Computed values

Within r2SCAN+rVV10 with HSE06 band edges, monolayer MoSe2 stacked on monolayer SnSb2Te4 is found to have a conduction band offset of the top layer with respect to the bottom layer of 0.608 eV. ZrSe2 on HfNBr was studied in r2SCAN+rVV10 with HSE06 band edges, where its conduction band offset of the top layer with respect to the bottom layer equals -0.898 eV. Within r2SCAN+rVV10 with HSE06 band edges, monolayer PtSeTe stacked on monolayer BiITe is found to have a conduction band offset of the top layer with respect to the bottom layer of 0.869 eV. monolayer PdSe2 stacked on monolayer PtS2 was studied in r2SCAN+rVV10 with HSE06 band edges, where its conduction band offset of the top layer with respect to the bottom layer equals 0.452 eV. Within r2SCAN+rVV10 with HSE06 band edges, monolayer CaI2 stacked on monolayer PtTeSe is found to have a conduction band offset of the top layer with respect to the bottom layer of 2.05 eV. monolayer HfS3 stacked on monolayer HfNCl was studied in r2SCAN+rVV10 with HSE06 band edges, where its conduction band offset of the top layer with respect to the bottom layer equals -0.515 eV. monolayer ZrS2 stacked on monolayer HfNI was studied in r2SCAN+rVV10 with HSE06 band edges, where its conduction band offset of the top layer with respect to the bottom layer equals -1.13 eV. Within r2SCAN+rVV10 with HSE06 band edges, monolayer CH stacked on monolayer GaGeTe is found to have a conduction band offset of the top layer with respect to the bottom layer of 2.64 eV. Within r2SCAN+rVV10 with HSE06 band edges, monolayer W0.25Mo0.75Te2 stacked on monolayer PtSe2 is found to have a conduction band offset of the top layer with respect to the bottom layer of 0.289 eV. WTe2 on ZrSe2 was studied in r2SCAN+rVV10 with HSE06 band edges (remark: unreliable, as it has next to no gap), where its conduction band offset of the top layer with respect to the bottom layer equals 1.17 eV. monolayer MoTe2 stacked on monolayer WSeS was studied in r2SCAN+rVV10 with HSE06 band edges, where its conduction band offset of the top layer with respect to the bottom layer equals 0.244 eV. Within r2SCAN+rVV10 with HSE06 band edges, monolayer PbO stacked on monolayer HfS3 is found to have a conduction band offset of the top layer with respect to the bottom layer of 2.61 eV. Within r2SCAN+rVV10 with HSE06 band edges, monolayer TiNBr stacked on monolayer PtTeS is found to have a conduction band offset of the top layer with respect to the bottom layer of -0.0815 eV. AlOCl on GeS was studied in r2SCAN+rVV10 with HSE06 band edges, where its conduction band offset of the top layer with respect to the bottom layer equals 1.72 eV. monolayer CdBr2 stacked on monolayer W0.75Mo0.25Se2 was studied in r2SCAN+rVV10 with HSE06 band edges, where its conduction band offset of the top layer with respect to the bottom layer equals 0.0774 eV. Within r2SCAN+rVV10 with HSE06 band edges, monolayer PtSe2 stacked on monolayer WSSe is found to have a conduction band offset of the top layer with respect to the bottom layer of -0.721 eV. Within r2SCAN+rVV10 with HSE06 band edges, monolayer InSe stacked on monolayer WSTe is found to have a conduction band offset of the top layer with respect to the bottom layer of -1.02 eV. monolayer W0.75Mo0.25Se2 stacked on monolayer MoTeS was studied in r2SCAN+rVV10 with HSE06 band edges, where its conduction band offset of the top layer with respect to the bottom layer equals 1.11 eV. antimonene on In2Se3-tet was studied in r2SCAN+rVV10 with HSE06 band edges, where its conduction band offset of the top layer with respect to the bottom layer equals 0.514 eV. Within r2SCAN+rVV10 with HSE06 band edges, GaS on HfNCl is found to have a conduction band offset of the top layer with respect to the bottom layer of 0.602 eV. Within r2SCAN+rVV10 with HSE06 band edges, monolayer MoSe2 stacked on monolayer PtSTe is found to have a conduction band offset of the top layer with respect to the bottom layer of -0.0318 eV. monolayer LaOI stacked on monolayer In2Se3-tet was studied in r2SCAN+rVV10 with HSE06 band edges, where its conduction band offset of the top layer with respect to the bottom layer equals 1.50 eV. monolayer PtSSe stacked on monolayer In2Se3-tet was studied in r2SCAN+rVV10 with HSE06 band edges, where its conduction band offset of the top layer with respect to the bottom layer equals 0.106 eV. Mo0.5W0.5Se2 on HfSSe was studied in r2SCAN+rVV10 with HSE06 band edges, where its conduction band offset of the top layer with respect to the bottom layer equals 1.08 eV. monolayer WSTe stacked on monolayer MoSTe was studied in r2SCAN+rVV10 with HSE06 band edges, where its conduction band offset of the top layer with respect to the bottom layer equals 0.275 eV. ZrNCl on MoTe2 was studied in r2SCAN+rVV10 with HSE06 band edges, where its conduction band offset of the top layer with respect to the bottom layer equals -0.864 eV. Within r2SCAN+rVV10 with HSE06 band edges, monolayer HfSe2 stacked on monolayer MgAl2Se4 is found to have a conduction band offset of the top layer with respect to the bottom layer of -1.48 eV. Within r2SCAN+rVV10 with HSE06 band edges, monolayer AlOCl stacked on monolayer MoSi2N4 is found to have a conduction band offset of the top layer with respect to the bottom layer of 2.15 eV. Within r2SCAN+rVV10 with HSE06 band edges, Mo0.5W0.5Se2 on MoSeS is found to have a conduction band offset of the top layer with respect to the bottom layer of 0.653 eV. monolayer GeH stacked on monolayer MgAl2Se4 was studied in r2SCAN+rVV10 with HSE06 band edges, where its conduction band offset of the top layer with respect to the bottom layer equals 0.0809 eV. Within r2SCAN+rVV10 with HSE06 band edges, monolayer AlOCl stacked on monolayer GaGeTe is found to have a conduction band offset of the top layer with respect to the bottom layer of 2.32 eV. monolayer SnS stacked on monolayer ZrNBr was studied in r2SCAN+rVV10 with HSE06 band edges, where its conduction band offset of the top layer with respect to the bottom layer equals 1.49 eV.